Computed values

HfAl (Cmcm), V_Al center | RPBE + dilute-defect thermodynamics (remark: not checked against measurements) | effective defect formation energy in the stoichiometric compound at low temperature: 2.02 eV
tetragonal (P42/nmc) Hf0.5Zr0.5O2 with Tb on 12.5% of the cation sites and compensating vacancies on 3.12% of the O sites, stress-free, one quasi-random Hf14Zr14Tb4O62 cell | DFT (PBEsol) (remark: not checked against measurements; the tetragonal cell is distorted, and is tetragonal only on average; nearer to cubic than to tetragonal; 4f levels left out) | calculated band gap (counting any defect levels): 3.9 eV
gas-phase reaction Hf(OMe)3(OSiMe3) → Hf(OMe)3 + OSiMe3 | a collision-limit estimate on ωB97M(2)//PBE0-D3(BJ) (remark: not checked against measurements) | log10 of the upper limit to the high-pressure-limit rate constant (s⁻¹) at 200 °C: -41.7 | log10 of the upper limit to the high-pressure-limit rate constant (s⁻¹) at 300 °C: -30.6 | log10 of the upper limit to the high-pressure-limit rate constant (s⁻¹) at 400 °C: -22.8
non-crystalline In-Sc oxide with In and Sc in a 5:1 molar ratio | r2SCAN meta-GGA (remark: a learned potential made the glass; not checked against measurements) | fraction of O with CN = 3: 24 % | fraction of O with CN = 4: 74 % | fraction of O with CN = 5: 2 %
Ca₃Rh₈B₆ (Fmmm), r²SCAN geometry, a < b < c setting | LAK + Boltzmann transport with a constant mean free path (remark: the same calculation in r2SCAN missed its lab check) | 295 K Hall concentration (unsigned, from the mean Hall coefficient): 1.77 ×10²² cm⁻³ | Hall mobility per nm of mean free path at 295 K: 1.58 cm² V⁻¹ s⁻¹
C in place of N at the 180° domain wall on (10-10) in wurtzite AlN, the zigzag inversion boundary IDB*, charge -1, one defect per 93 Å² of wall, wall moving held flat | HSE06 on r²SCAN+rVV10 geometries (remark: not checked against measurements; uncorrected for its images' field, which can attract the wall) | easier-direction activation barrier for a domain-wall step across the defect: 2.887 eV | barrier to the wall stepping through the defect in the less favourable direction: 2.988 eV | overall energy barrier for the domain wall to pass the defect, easier direction: 3.131 eV | overall migration barrier of the domain wall past the defect in the harder direction: 3.152 eV
sigma-3 asymmetric tilt grain boundary (11-1)/(-1-15) with tilt axis [1-10] in fcc Ag | r²SCAN + Landauer transport (remark: this method missed its lab check; a lower structure may exist; may depend on the cell's size; the boundary is a wide layer) | area-normalized resistance: 0.146 fΩ m² | average electron reflection coefficient: 11.3 % | G/A (Landauer): 0.7702 ×10¹⁵ S/m²
the reaction Al(CH3)2(Cp)* → Al(CH3)2* + (Cp)* on Al-terminated Al3Ti(110) | rev-vdW-DF2 (remark: a reactant or product has no intact minimum) | stretched Al-C bond length in the TS geometry (bond breaking): 2.50 angstrom | magnitude of the imaginary frequency at the transition state in the rigid-slab approximation: 41 cm⁻¹ | net Bader charge of the adsorbate at the transition state: -0.53 e
*CH₂CHCH₂ → *CH₂CCH₂ + *H on theta-CuAl₂(001) (Al-terminated) | RPBE//rev-vdW-DF2 | energy barrier for the surface reaction from the adsorbed initial state: 1.46 eV
reaction Mo(PhEt)2* → Mo(cyclo[C(CHCH3)CHCHCHCHCH])(PhEt)* + H* on Mo(110) precovered with 4.6 H per nm², 1.75 nm² cell, PhEt: ethylbenzene | r²SCAN+rVV10//rev-vdW-DF2 (remark: the same calculation in rev-vdW-DF2 missed its lab check on clean surfaces' barriers; any barrier to entering the layer is left out) | transition-state energy referenced to the vapour-phase reactant: -2.02 eV
amorphous SiO₂ with 4.1×10¹⁴ OH/cm², MoO2Cl2 adsorbed on a full inhibitor layer of ethanol (bound by EtOH + OH* → C2H5O* + H2O; 3.4 per nm²), less one molecule per cell,, supercell area of 1.45 nm² | transition-state theory on r²SCAN+rVV10 (remark: not checked against measurements; one patch of a glass that a learned potential made; the slab has a lower form; with estimated vibrations) | activation energy for molecular desorption from the Arrhenius equation at 400 °C: 0.71 eV | log10 of the prefactor of molecular desorption in s⁻¹ at 400 °C: 17.4 | log10 of the rate coefficient for molecular desorption in s⁻¹ at 250 °C: 10.6 | log10 of the rate coefficient for molecular desorption in s⁻¹ at 400 °C: 12.1 | log10 of the rate coefficient for molecular desorption in s⁻¹ at 550 °C: 13.1
Br on Te's site in free-standing monolayer GaTe | dielectric-dependent range-separated hybrid r²SCAN | most stable charge state for E_F at midgap: 1 e | most positive stable charge state: 1 e | most negative thermodynamically stable charge: -1 e
fcc Rh(111) / 1 atomic plane of bcc W(110) / fcc Rh(111) junction, bottom/middle/top, surface cell ratio 6:5:6, ε_max = 2.6%, in-plane rotation of close-packed rows between adjacent crystals 19° (lower interface), 19° (upper interface), twin-related leads | r2SCAN meta-GGA (remark: an idealized interface; a layer is distorted or partly rebuilt) | d_interlayer (W/top Rh): 2.17 angstrom | minimum W–Rh distance between the W and the top Rh: 2.62 angstrom
diamond cubic Si (Fd-3m), vacancy of Si next to interstitial Li, net spin 2 μB at charge -1 and 1 μB at charge -2 | r2SCAN meta-GGA (remark: the spin is unsure; one charge would lose its carrier to a band; such barriers missed their lab check, and real ones can be far lower) | electron capture barrier E_b (classical, CCD, initial charge state q = -1): 0.04 eV | Marcus electron-capture barrier, q = -1: 0.04 eV | non-radiative hole-capture barrier by Marcus theory, starting from charge state -2: 1.11 eV
amorphous In-Ga-Zn-O (In:Ga:Zn = 2:1:1), O atom (bonded to 4 In at 2.09 to 2.23 Å), melt-quench model no. 5, without defects | LAK on r²SCAN geometries (remark: such values missed their lab check; a learned potential made the glass) | ¹⁷O quadrupolar coupling constant C_Q: 2.07 MHz
IGZO (InGaZnO₄) (P2/m), V_Ga-Hᵢ pair, ordered-cation model, N↑ − N↓ equivalent to 0 μB at q = 0 and 1 μB at q = -1, q = 0 not in its lowest-energy configuration but a metastable one | r2SCAN meta-GGA (remark: one charge is never the lowest (negative U); a lower electronic state was found) | mass-weighted atomic displacement between the relaxed 0 and -1 charge states: 0.86 amu^½ Å | largest atomic displacement between the 0 and -1 charge states: 0.04 angstrom
conversion of the ring species cyclo[CH₂CH₂CH₂CH₂CH₂CH₂]* to cyclo[CH₂CH₂CH₂CH₂CH₂CH]* with release of H* onto Ru(0001) | harmonic transition-state theory on RPBE//rev-vdW-DF2 | log10 of the site-normalized backward rate constant in s⁻¹ at unit coverages, 300 °C: 7.4 | log10 of the reactive uptake coefficient per gas-surface collision at T = 300 °C: -13.8
gas-phase reaction GaMe2(NEtMe) → GaMe2 + NEtMe | ωB97M(2)//PBE0-D3(BJ) (remark: not checked against measurements) | bond dissociation enthalpy at 298 K: 342.2 kJ/mol
gas-phase reaction Lu(OH)3 → Lu(OH)2 + OH | PBE0-D3(BJ) | reactant Lu-O distance to the leaving group: 1.988 angstrom | total bond order to the leaving ligand (Wiberg-Mayer analysis): 0.94 | relaxed stretching force constant of the bond being broken: 328 N/m | q_Bader(LG), reactant (LG = leaving group): -0.76 e | ΔE_elec for dissociation into unrelaxed fragments: 493 kJ/mol
titanium nitride (TiN) (Fm-3m), tensile axis ∥ [110], all other σ_ij = 0 | r2SCAN meta-GGA (remark: past the first instability in r2SCAN) | dilatation at 15% applied strain in tension: 8.1 % | dilatation at 17.5% applied strain in tension: 9.6 % | dilatation at 20% applied strain in tension: 11.0 % | dilatation at 22.5% applied strain in tension: 12.2 % | dilatation at 25% applied strain in tension: 13.7 % | dilatation at 27.5% applied strain in tension: 15.4 %
aqueous cleavage of the Si-H bond of Si(SiH3)(NH2)(OH)-H (a cluster model of silicon with nitrogen) by F⁻, explicit solvation by 3 further H2O, 1 mol dm⁻³ etchant, associative mechanism as an alternative to the lowest route found | ωB97M-V/C-PCM//B3LYP-D4 (remark: this method missed its lab check) | Gibbs energy of activation at 25 °C taken as the largest increase from the reactants or any preceding minimum: 79.3 kJ/mol
2H-MoSe₂ (space group P63/mmc) with Ta replacing 2% of the Mo atoms (3.2×10²⁰ cm⁻³), layered bulk, neutral dopants in a periodic supercell, undoped r2SCAN+rVV10 lattice parameters, without SOC | TASK on r²SCAN+rVV10 geometries (remark: not checked against measurements) | distance of E_F below the VB edge: 0.165 eV | height of the conduction-band minimum (CBM) above the Fermi energy: 1.360 eV
non-crystalline Na₂Si₂O₅, reaction Si-O + H2O → Si-OH + H-O of one molecule with one Si-O bond, for one 1.57 Å Si–O bond chosen for a low-energy transition state, attacked Si bonded to 4 O, leaving O bonded to 1 Si and 3 Na at 119°, 119° and 120° to that bond | rev-vdW-DF2 on r²SCAN+rVV10 geometries (remark: barely checked against measurements; a learned potential made the glass; other bonds change too; probably about 0.2 eV too low, to judge by coupled cluster on molecules; the search is unsure in glasses with a metal; includes the molecule's move from another atom, where it may react more easily; the attacked bond doesn't fully break) | E_TS − E(lowest state of the molecule beside the bond): 1.19 eV
amorphous ternary oxide containing indium and zinc in a mole ratio of 5 to 1, In atom (bonded to 5 O; to 6 O without the defect; 2.83 Å from the defect) at an O vacancy (charge 0; the missing O was bonded to 4 In; nearest metals In at 1.8 Å, In at 2.0 Å, In at 2.8 Å, In at 2.8 Å and In at 3.7 Å) | HSE06 on r²SCAN geometries (remark: such values missed their lab check, which had only other elements; a learned potential made the glass; the structure isn't a minimum in HSE06; it may ionize in a larger cell; includes a lasting rearrangement of the glass) | ¹¹⁵In C_Q: 415 MHz
NH₃* + I* → NH₂* + HI* on the Mo/N-terminated β-Mo₂N(001) surface | rev-vdW-DF2 (remark: not checked against measurements; the program warned about an electronic state) | ΔE_rxn (species adsorbed separately): 2.10 eV
one Mg atom filling a single Al vacancy 4.3 Å beneath the Al/Rh-terminated (110) facet of RhAl | rev-vdW-DF2 | Δz of Mg from the topmost clean-surface atoms (positive outward): -4.31 angstrom | Mg displacement from the ideal lattice site: 0.00 angstrom | closest magnesium–rhodium contact distance: 2.60 angstrom | closest magnesium–aluminum contact distance: 2.97 angstrom | q_Bader(Mg): 1.52 e | maximum relaxation distance of any host atom: 0.07 angstrom
[Cu(C₄H₂O₄)(H₂O)₃] species in an aqueous medium, square pyramidal, doublet, ligand bound by 2 carboxyl O; ligand, in any protonation state: maleate | B3LYP-D4/C-PCM with no outer waters | highest harmonic vibrational frequency: 3837 cm⁻¹
the gas-phase reaction W(OtBu)6 + H2O → W(OH)(OtBu)5 + tBuOH | transition-state theory on PBE0-D3(BJ) (remark: not checked against measurements; the barrier from the reactants' complex may be much higher) | log10 of the rate per molecule in s⁻¹ at a co-reactant partial pressure of 100 Pa and 200 °C: -17.8 | log10 of the rate per molecule in s⁻¹ at a co-reactant partial pressure of 100 Pa and 300 °C: -14.5 | log10 of the rate per molecule in s⁻¹ at a co-reactant partial pressure of 100 Pa and 400 °C: -12.2
Ge (Fd-3m), in tension along [111], other stresses relaxed | r2SCAN meta-GGA | dilatation at 1% applied strain in tension: 0.7 % | dilatation at 2.5% applied strain in tension: 1.9 % | dilatation at 5% applied strain in tension: 3.8 % | dilatation at 7.5% applied strain in tension: 5.9 % | dilatation at 10% applied strain in tension: 7.9 % | dilatation at 12.5% applied strain in tension: 10.1 %
the reaction CHCHC* → CHC* + CH* on Rh(111) | rev-vdW-DF2 (remark: not checked against measurements) | ΔE_rxn (species adsorbed separately): -0.07 eV
amorphous In-Ga-Zn-O (In:Ga:Zn = 5:1:6), In atom (with a share of the trapped electrons; neighbours O at 2.07, 2.13, 2.18 and 2.28 Å; nearest metal Ga at 2.70 Å; 1.83 Å from the defect) at an O vacancy (charge 0; the missing O was bonded to 2 In, 1 Ga and 1 Zn; nearest metals Ga at 1.6 Å, In at 1.8 Å, Zn at 2.3 Å, In at 2.7 Å and In at 3.5 Å) | HSE06 ΔSCF on r²SCAN geometries (remark: not checked against measurements; a learned potential made the glass) | In 3d core-level shift (CLS) from the mean In binding energy in the pristine film: -0.34 eV
gas-phase dissociation Se(OEt) → Se + OEt | r²SCAN-D4//ωB97X-D3(BJ) (remark: not checked against measurements; a structure keeps a stray imaginary mode) | BDE(0 K): 2.33 eV